| formula | symmetry | case | method | result |
|---|---|---|---|---|
| Al2Se3 | Cc | +2% biaxial strain in the (001) plane, other dimensions held | r2SCAN | wavenumber of the lowest-lying optical phonon at the Brillouin zone centre (negative if imaginary) 55.40 cm⁻¹; average high-frequency dielectric constant 5.196; long-wavelength refractive index n∞ averaged over polarisation directions 2.280 |
| RbLiGeF₆ | P312 | - | r2SCAN | wavenumber of the lowest-lying optical phonon at the Brillouin zone centre (negative if imaginary) 66.16 cm⁻¹; average high-frequency dielectric constant 1.866; long-wavelength refractive index n∞ averaged over polarisation directions 1.366; birefringence (ne − no) -0.003 |
| MgHgZn₃S₃Te₂ | Cm | - | r2SCAN | wavenumber of the lowest-lying optical phonon at the Brillouin zone centre (negative if imaginary) 26.89 cm⁻¹ |
| RbSc2Cl7 | Cmmm | -1.5% biaxial strain in the (001) plane | PBEsol | wavenumber of the lowest-lying optical phonon at the Brillouin zone centre (negative if imaginary) 34.49 cm⁻¹; average high-frequency dielectric constant 3.839; long-wavelength refractive index n∞ averaged over polarisation directions 1.959 |
| Au2Al3 | P-3m1 | - | PET-OMAD-S (machine-learned potential) | wavenumber of the lowest-lying optical phonon at the Brillouin zone centre (negative if imaginary) 33.96 cm⁻¹ |
| HfTi₅Mo₂Ga₄ | C2/m | biaxially strained by +1.6% in the (001) plane | PET-OMAD-S (machine-learned potential) | wavenumber of the lowest-lying optical phonon at the Brillouin zone centre (negative if imaginary) 65.23 cm⁻¹ |
| AgHfPO5 | C2/c | - | r2SCAN | wavenumber of the lowest-lying optical phonon at the Brillouin zone centre (negative if imaginary) 36.33 cm⁻¹; average high-frequency dielectric constant 3.536; long-wavelength refractive index n∞ averaged over polarisation directions 1.881 |
| SrCa₄O₅ | C2/m | biaxially strained by +0.8% in the (001) plane | r2SCAN | wavenumber of the lowest-lying optical phonon at the Brillouin zone centre (negative if imaginary) 130.0 cm⁻¹; average high-frequency dielectric constant 3.523; long-wavelength refractive index n∞ averaged over polarisation directions 1.877 |
| Cs₅F₄Cl | C2/m | - | r²SCAN+D3(BJ)-ATM | wavenumber of the lowest-lying optical phonon at the Brillouin zone centre (negative if imaginary) 35.33 cm⁻¹; average high-frequency dielectric constant 2.330; long-wavelength refractive index n∞ averaged over polarisation directions 1.526 |
| TiPtRu₂ | P4/mmm | - | SOGGA | wavenumber of the lowest-lying optical phonon at the Brillouin zone centre (negative if imaginary) 137.2 cm⁻¹ |
| In3AsS2Se4 | Cm | - | HSE06+D3(BJ) | wavenumber of the lowest-lying optical phonon at the Brillouin zone centre (negative if imaginary) 20.25 cm⁻¹ |
| Ga₂AlBP₄ | Amm2 | uniaxial [010] strain of -1.5% | r²SCAN+D4 | wavenumber of the lowest-lying optical phonon at the Brillouin zone centre (negative if imaginary) 87.35 cm⁻¹ |
| CoPdP | P4/nmm | - | LDA | wavenumber of the lowest-lying optical phonon at the Brillouin zone centre (negative if imaginary) 87.28 cm⁻¹ |
| CaCdGa₃ | I4̄m2 | - | BEEF-vdW | wavenumber of the lowest-lying optical phonon at the Brillouin zone centre (negative if imaginary) 11.49 cm⁻¹ |
| SnCl₃Br | Pmn2₁ | - | r²SCAN+D3(BJ) | wavenumber of the lowest-lying optical phonon at the Brillouin zone centre (negative if imaginary) 26.04 cm⁻¹ |
| LaPbSbO₆ | P312 | - | BLYP | wavenumber of the lowest-lying optical phonon at the Brillouin zone centre (negative if imaginary) 89.20 cm⁻¹; average high-frequency dielectric constant 4.619; long-wavelength refractive index n∞ averaged over polarisation directions 2.149; birefringence (ne − no) -0.205 |
| AgAsSe | P-3m1 | - | PET-MAD-S 1.6 (machine-learned potential) | wavenumber of the lowest-lying optical phonon at the Brillouin zone centre (negative if imaginary) 31.73 cm⁻¹ |
| blue gold (AuIn₂) | - | uniaxial [110] strain of -0.75% | PBEsol | wavenumber of the lowest-lying optical phonon at the Brillouin zone centre (negative if imaginary) 114.8 cm⁻¹ |
| ScAgZrS₄ | Imma | - | r2SCAN | wavenumber of the lowest-lying optical phonon at the Brillouin zone centre (negative if imaginary) 64.08 cm⁻¹; directionally averaged lattice thermal conductivity κL at room temperature 2.368 W/m·K; directionally averaged lattice thermal conductivity at room temperature without isotope scattering 2.376 W/m·K |
| RbSrCO₃F | P6̄m2 | biaxially strained by +2% in the (101̄0) plane, cell otherwise fixed | r2SCAN | wavenumber of the lowest-lying optical phonon at the Brillouin zone centre (negative if imaginary) 78.65 cm⁻¹; average high-frequency dielectric constant 2.273; long-wavelength refractive index n∞ averaged over polarisation directions 1.508 |
| Ga₃AlN₃Sb | Cm | biaxially strained by -1.2% in the (001) plane | PET-OMat-S (machine-learned potential) | wavenumber of the lowest-lying optical phonon at the Brillouin zone centre (negative if imaginary) 107.0 cm⁻¹ |
| Y₂Ru₂Zn | Immm | - | HSE06 | wavenumber of the lowest-lying optical phonon at the Brillouin zone centre (negative if imaginary) 110.2 cm⁻¹ |
| VCrC | P3m1 | - | PBEsol | wavenumber of the lowest-lying optical phonon at the Brillouin zone centre (negative if imaginary) 264.8 cm⁻¹ |
| Cu₂CdSiS₂Te₂ | C2 | uniaxial [001] strain of +2% | r2SCAN | wavenumber of the lowest-lying optical phonon at the Brillouin zone centre (negative if imaginary) 51.82 cm⁻¹ |